Computed values

compound  symmetry  functional  reciprocal of the direction-averaged inverse hole effective mass [m_0]
ordered Sc₀.₆In₀.₄N  No. 166  GGA-PBE  0.417
SnLi₂BaSe₄  No. 121  GGA-PBE  0.757